First-principles data

According to r2SCAN on HSE06 geometries, Va_O in rutile O₂Sn (No. 136) (charge +1, spin 1/2, about C2v symmetry, nucleus: Sn with 6 O at 2.05 to 2.09 Å, 3.7 Å from the atom with the most spin, mean of 4 alike) (remark: the isotropic part lacks core polarization) has an isotropic ¹¹⁹Sn hyperfine coupling a of -276 MHz and an axial ¹¹⁹Sn hyperfine coupling b (A∥ = a + 2b) of -3.17 MHz. At the PBEsol on HSE06 geometries level, Sn on Si's site next to a vacancy of O in alpha-quartz SiO2 (P3221) (charge +1, spin 1/2, about C1 symmetry, nucleus: Sn with 3 O at 1.93 to 1.95 Å, part of the defect and with the most spin) (remark: this charge is never the stable one; the isotropic part lacks core polarization) shows an isotropic ¹¹⁹Sn hyperfine coupling a of -12338 MHz and an axial ¹¹⁹Sn hyperfine coupling b (A∥ = a + 2b) of -319 MHz. At the DFT-HSE06 level, Hᵢ-Sn_Si in Si (charge 0, spin 1/2, about C3v symmetry, nucleus: Sn with 4 Si at 2.55 to 2.83 Å, part of the defect and with the most spin) (remark: this charge is never the stable one; sensitive to the k-mesh; the isotropic part lacks core polarization) shows an isotropic ¹¹⁹Sn hyperfine coupling a of -1586 MHz and an axial ¹¹⁹Sn hyperfine coupling b (A∥ = a + 2b) of -289 MHz.